Simulation summary

r²SCAN gives AuTa [P4/mmm] (face: (0 0 1)) a surface energy of the most stable (001) termination of 0.65 J/m2 and a work function Φ of the (001) surface (lowest-energy termination) of 4.95 eV.
r²SCAN predicts that Sc5Ge3 [P63/mcm] (face: (0 0 1)) has a surface energy of the most stable (001) termination of 1.27 J/m2.